Simulation summary

[PBEsol+DMFT] Rh₂Sc₃, thin film exposing the (0001) face, around 11 angstroms thick, outermost scandium swapped out for zirconium: largest local d moment surviving at long times in the paramagnet = 0.037 μ_B, instantaneous d-shell moment (maximum over sites) = 1.202 μ_B, m*/m_band = 1.007
[PBEsol+DMFT] MnTiO₄ (001) surface (space group P2/c), 7.3-Å-thick slab (remark: not the ground state): largest local d moment surviving at long times in the paramagnet = 2.906 μ_B, instantaneous d-shell moment (maximum over sites) = 3.106 μ_B
[PBEsol+DMFT] NiCoFeMn (space group I4̄m2): largest local d moment surviving at long times in the paramagnet = 1.956 μ_B, instantaneous d-shell moment (maximum over sites) = 2.702 μ_B
[PBEsol+DMFT] MnYGe (100) surface (space group P4/nmm), 11.8-Å-thick slab: largest local d moment surviving at long times in the paramagnet = 2.622 μ_B, instantaneous d-shell moment (maximum over sites) = 3.036 μ_B
[PBEsol+DMFT] Ga₄FeSr (space group Pmma): largest local d moment surviving at long times in the paramagnet = 0.776 μ_B, instantaneous d-shell moment (maximum over sites) = 1.854 μ_B
[PBEsol+DMFT] Al₂CoFe (space group P4/mmm), Zn_Co defect, on 1 of 8 sublattice sites: largest local d moment surviving at long times in the paramagnet = 0.429 μ_B, instantaneous d-shell moment (maximum over sites) = 1.685 μ_B
[PBEsol+DMFT] InCr₂Cl₆ (112̄0) surface (space group P3̄1m), 12.4-Å-thick slab: largest local d moment surviving at long times in the paramagnet = 3.982 μ_B, instantaneous d-shell moment (maximum over sites) = 4.045 μ_B
[PBEsol+DMFT] AlGaIr₄Fe₂ (space group P4/mmm): largest local d moment surviving at long times in the paramagnet = 2.886 μ_B, instantaneous d-shell moment (maximum over sites) = 3.029 μ_B
[PBEsol+DMFT] Ni₈Ti (space group I4/mmm): largest local d moment surviving at long times in the paramagnet = 0.190 μ_B, instantaneous d-shell moment (maximum over sites) = 1.610 μ_B, m*/m_band = 1.838
[PBEsol+DMFT] SnBeRu₄Cr₂ (space group P4/mmm): largest local d moment surviving at long times in the paramagnet = 2.333 μ_B, instantaneous d-shell moment (maximum over sites) = 2.869 μ_B
[PBEsol+DMFT] NiMn₅S₈ (space group I4̄m2), Zn_Mn defect (4-fold site), on 1 of 10 sublattice sites: largest local d moment surviving at long times in the paramagnet = 3.650 μ_B, instantaneous d-shell moment (maximum over sites) = 3.817 μ_B
[PBEsol+DMFT] Ga₃MnBa (space group P4/mmm): largest local d moment surviving at long times in the paramagnet = 0.713 μ_B, instantaneous d-shell moment (maximum over sites) = 2.203 μ_B